| Formula | Symmetry | Theory | Effective mass of electrons [m₀] |
|---|---|---|---|
| YNb2O5N | P1 | DFT (r2SCAN) | 6.30 |
| TlCd(NO2)3 | R3 | DFT (r2SCAN) | 3.30 |
| sodium niobium selenide Na3NbSe4 | P-43m | r2SCAN+rVV10 | 2.90 |
| Sn2GeS4 | Cm | r2SCAN+rVV10 | 0.44 |
| barium palladium iridium oxide Ba2PdIrO6 | C2/m | DFT (r2SCAN) | 19.00 |
| La2Zr2O5S2 | I4/mmm | DFT (r2SCAN) | 0.70 |
| zinc uranium oxide ZnUO4 | Cmmm | DFT (r2SCAN) | 10.00 |
| C12H9ClN2O4 | P-1 | r2SCAN+rVV10 | 2.30 |
| sodium iron oxide NaFe2O3 | P2_1/m | r2SCAN+U | 4.60 |
| BiAsO4 | I41/amd | DFT (r2SCAN) | 1.30 |
| potassium barium rhenium oxide KBa2ReO6 | P2_1/c | DFT (r2SCAN) | 1.40 |
| C8H13NO7 | P-1 | r2SCAN+rVV10 | 11.00 |
| cerium molybdenum oxide Ce4MoO10 | R-3m | r2SCAN+U | 20.00 |
| magnesium indium tin arsenide MgIn2SnAs4 | I-42m | r2SCAN+rVV10 | 0.06 |
| NaPuWO4(SeO4) | I-4 | DFT (r2SCAN) | 2.70 |
| KCuOsCl6 | C2 | r2SCAN+rVV10 | 12.00 |
| Sr4Hf3O10 | Cmce | DFT (r2SCAN) | 0.87 |
| C5H3Ag2N2O5V | P-1 | r2SCAN+rVV10 | 9.40 |
| barium lanthanum gallium oxide BaLaGaO4 | P2_1/m | DFT (r2SCAN) | 0.78 |
| strontium bismuth tantalum oxide SrBi2Ta2O9 | Aea2 | DFT (r2SCAN) | 0.51 |
| PbP6N12H4 | Fmm2 | DFT (r2SCAN) | 1.90 |
| C13H12N4O2 | P2_1/m | r2SCAN+rVV10 | 1.90 |
| PtGeO4 | C2/m | r2SCAN+rVV10 | 0.70 |
| CsCN5 | P2_1/c | DFT (r2SCAN) | 26.00 |
| lithium mercury chloride LiHgCl3 | Cmc2_1 | r2SCAN+rVV10 | 0.52 |
| NaAg2GaF8 | C2/m | DFT (r2SCAN) | 11.00 |
| RhF3 | Pnma | DFT (r2SCAN) | 3.10 |
| potassium gadolinium beryllium selenide KGdBeSe3 | Cmcm | r2SCAN+rVV10 | 0.84 |
| LiNiBO3 | P-1 | r2SCAN+U | 14.00 |
| Li2AcInS4 | I-42m | DFT (r2SCAN) | 0.60 |
| KLiIrCl6 | P-31c | r2SCAN+rVV10 | 13.00 |
| manganese scandium selenide MnSc2Se4 | C2/m | DFT (r2SCAN) | 0.77 |